r2SCAN+rVV10 run on W(110) (clean surface), reaction Zr(NMe2)4 → C8H23N4Zr* + H* (by C-H scission; Zr(NMe2)4 = tetrakis(dimethylamido)zirconium) at a full inhibitor layer of aniline (bound by aniline → C6H6N* + ½ H2; 2.7 per nm²), 1.48 nm² periodic slab model (remark: an unconfirmed saddle) finished: QTAIM charge of the reacting W atom at the transition state = 0.32 e, QTAIM charge of the reacting C atom at the transition state = 0.51 e, QTAIM charge of the reacting H atom at the transition state = -0.27 e